Cu₂PtBa₂ (Immm, #71) | DFT (r2SCAN) | mass density: 8.13 g/cm3 | signed distance to the hull of all other phases (positive above): 106 meV per atom | cohesive energy E_c: 3.84 eV/atom | total density of states (TDOS) at E_F: 0.54 per eV per atom
MnBa₄O₆ (I4/mmm, #139) | DFT (r2SCAN) | mass density: 6.22 g/cm3 | signed distance to the hull of all other phases (positive above): 19 meV per atom | cohesive energy E_c: 5.28 eV/atom
Pb₃Ge₂Se₆ (R-3c, #167) | DFT (r2SCAN) | mass density: 6.50 g/cm3 | signed distance to the hull of all other phases (positive above): 22 meV per atom | cohesive energy E_c: 3.34 eV/atom
Al₂Hf₃Li (Fd-3m, #227) | DFT (r2SCAN) | mass density: 8.91 g/cm3 | signed distance to the hull of all other phases (positive above): 141 meV per atom | cohesive energy E_c: 4.89 eV/atom | total density of states (TDOS) at E_F: 0.99 per eV per atom
WNb₅Li₆OF₃₅ (P1, #1) | r2SCAN+rVV10 | mass density: 4.08 g/cm3 | signed distance to the hull of all other phases (positive above): 23 meV per atom | cohesive energy E_c: 5.06 eV/atom
TlS (C2/c, #15) | r2SCAN+rVV10 | mass density: 7.21 g/cm3 | signed distance to the hull of all other phases (positive above): 11 meV per atom | cohesive energy E_c: 3.03 eV/atom [measured: TlS (tetragonal, I4/mcm): density 7.61 g/cm³]
Sn₃Ti₄CaO₁₂ (Pmmn, #59) | DFT (r2SCAN) | mass density: 4.70 g/cm3 | cohesive energy E_c: 5.93 eV/atom
Pt₂Bi₂O₇ pyrochlore | DFT (r2SCAN) | mass density: 10.79 g/cm3 | signed distance to the hull of all other phases (positive above): 11 meV per atom | cohesive energy E_c: 4.23 eV/atom
Os2Nb4N3 (R3m) | DFT-LDA | mass density: 12.23 g/cm3 | signed distance to the hull of all other phases (positive above): 139 meV per atom | total density of states (TDOS) at E_F: 0.53 per eV per atom
Ga₂Sb₄O₉ (P2₁, #4) | r2SCAN+rVV10 | mass density: 6.29 g/cm3 | signed distance to the hull of all other phases (positive above): 43 meV per atom | cohesive energy E_c: 4.46 eV/atom
Zr₂CoCaO₆ (R-3, #148) | DFT (r2SCAN) | mass density: 4.98 g/cm3 | signed distance to the hull of all other phases (positive above): 97 meV per atom | cohesive energy E_c: 6.59 eV/atom
W₃Ta₄C₆ (R3, #146) | DFT (r2SCAN) | mass density: 15.20 g/cm3 | signed distance to the hull of all other phases (positive above): 158 meV per atom | cohesive energy E_c: 8.12 eV/atom | total density of states (TDOS) at E_F: 0.23 per eV per atom
Zn₃AsTe₂ (P-3m1, #164) | r2SCAN+rVV10 | mass density: 5.56 g/cm3 | signed distance to the hull of all other phases (positive above): 128 meV per atom | cohesive energy E_c: 2.48 eV/atom | total density of states (TDOS) at E_F: 0.15 per eV per atom
VTiC₂ (I4₁/amd, #141) | DFT (r2SCAN) | mass density: 5.39 g/cm3 | signed distance to the hull of all other phases (positive above): 38 meV per atom | cohesive energy E_c: 6.89 eV/atom | total density of states (TDOS) at E_F: 0.31 per eV per atom
Pb₂Cu₂Nb₃ (P4/mmm, #123) | DFT (r2SCAN) | mass density: 9.46 g/cm3 | signed distance to the hull of all other phases (positive above): 110 meV per atom | cohesive energy E_c: 4.58 eV/atom | total density of states (TDOS) at E_F: 0.55 per eV per atom
Zr3Si2As4 (P4/nmm) | DFT (r2SCAN) | mass density: 6.27 g/cm3 | signed distance to the hull of all other phases (positive above): 64 meV per atom | cohesive energy E_c: 5.06 eV/atom | total density of states (TDOS) at E_F: 0.33 per eV per atom